{"compound": "abstraction reaction HfI4 + SiCl3 → HfI3 + SiCl3I in the gas phase", "method": "ωB97X-D3(BJ)", "ΔS of reaction at 1 bar and 298 K [J/(mol K)]": 12.5, "ΔZPVE from reactants to products [kJ/mol]": 1.8}
{"compound": "abstraction reaction MoF5 + SiCl3 → MoF4 + SiCl3F in the gas phase", "method": "ωB97X-D3(BJ)", "ΔS of reaction at 1 bar and 298 K [J/(mol K)]": -7.7, "ΔZPVE from reactants to products [kJ/mol]": 0.2}
{"compound": "the gas-phase ligand exchange RhCl3 + GeH4 → RhHCl2 + GeH3Cl", "method": "ωB97X-D3(BJ)", "remark": "a ground state's spin is unsure", "ΔS of reaction at 1 bar and 298 K [J/(mol K)]": 31.2, "ΔZPVE from reactants to products [kJ/mol]": 0.0}
{"compound": "gas-phase oxidative-addition pathway from Ru(CO)4 + PH3 to RuH(PH2)(CO)4", "method": "ωB97X-D3(BJ)", "ΔS of reaction at 1 bar and 298 K [J/(mol K)]": -152.7, "ΔZPVE from reactants to products [kJ/mol]": 9.2}
{"compound": "protonolysis reaction ZrF4(g) + HBr(g) → ZrBrF3(g) + HF(g)", "method": "ωB97X-D3(BJ)", "ΔS of reaction at 1 bar and 298 K [J/(mol K)]": 8.0, "ΔZPVE from reactants to products [kJ/mol]": 5.5}
{"compound": "protonolysis reaction SnH2Cl2(g) + H2(g) → SnH3Cl(g) + HCl(g)", "method": "ωB97X-D3(BJ)", "ΔS of reaction at 1 bar and 298 K [J/(mol K)]": 18.6, "ΔZPVE from reactants to products [kJ/mol]": 5.3}
{"compound": "protonolysis reaction SiH2I2(g) + CH3C(O)OH(g) → SiHI2OC(CH3)(O)(g) + H2(g)", "method": "ωB97X-D3(BJ)", "ΔS of reaction at 1 bar and 298 K [J/(mol K)]": -54.0, "ΔZPVE from reactants to products [kJ/mol]": -19.7}
{"compound": "the gas-phase ligand exchange Cu(dmap)2 + AlCl3 → Cu(dmap)Cl + Al(dmap)Cl2", "system": "dmap: 1-dimethylamino-2-propoxide", "method": "ωB97X-D3(BJ)", "ΔS of reaction at 1 bar and 298 K [J/(mol K)]": 22.9, "ΔZPVE from reactants to products [kJ/mol]": 4.8}
{"compound": "vapor-phase ligand metathesis of HfF4 with SiCl4 giving HfClF3 and SiCl3F", "method": "ωB97X-D3(BJ)", "ΔS of reaction at 1 bar and 298 K [J/(mol K)]": 22.7, "ΔZPVE from reactants to products [kJ/mol]": 1.3}
{"compound": "gas-phase silylation reaction Ta(CH3O)5 + Si2H6 → Ta(CH3O)4(SiH3) + SiH3OCH3", "method": "ωB97X-D3(BJ)", "ΔS of reaction at 1 bar and 298 K [J/(mol K)]": 15.3, "ΔZPVE from reactants to products [kJ/mol]": 2.6}
{"compound": "gas-phase ligand exchange Pt(MeCp)(CH3)3 + Zn(C2H5)2 → Pt(C2H5)(MeCp)(CH3)2 + Zn(C2H5)(CH3)", "method": "ωB97X-D3(BJ)", "ΔS of reaction at 1 bar and 298 K [J/(mol K)]": -6.2}
{"compound": "vapor-phase ligand metathesis of HfH2I2 with SiH4 giving HfH3I and SiH3I", "method": "ωB97X-D3(BJ)", "ΔS of reaction at 1 bar and 298 K [J/(mol K)]": 13.9, "ΔZPVE from reactants to products [kJ/mol]": -2.7}
{"compound": "protonolysis reaction HfH2(CH3O)2(g) + H2(g) → HfH3(CH3O)(g) + CH3OH(g)", "method": "ωB97X-D3(BJ)", "ΔS of reaction at 1 bar and 298 K [J/(mol K)]": 20.3, "ΔZPVE from reactants to products [kJ/mol]": 14.2}
{"compound": "gas-phase OA reaction Rh(C2H4)2(acac) + H2S ⟶ RhH(C2H4)2(acac)(SH)", "system": "acac: acetylacetonate", "method": "ωB97X-D3(BJ)", "ΔS of reaction at 1 bar and 298 K [J/(mol K)]": -146.5, "ΔZPVE from reactants to products [kJ/mol]": 7.0}
{"compound": "the gas-phase abstraction SiCl(CH3)3 + OH → SiCl(CH2)(CH3)2 + H2O", "method": "ωB97X-D3(BJ)", "ΔS of reaction at 1 bar and 298 K [J/(mol K)]": 23.0, "ΔZPVE from reactants to products [kJ/mol]": -2.3}
{"compound": "gas-phase silylation reaction RuOF4 + SiH2Cl2 → RuO(SiHCl2)F3 + HF", "method": "ωB97X-D3(BJ)", "remark": "a species has a lower, rearranged form", "ΔS of reaction at 1 bar and 298 K [J/(mol K)]": -2.6, "ΔZPVE from reactants to products [kJ/mol]": -2.7}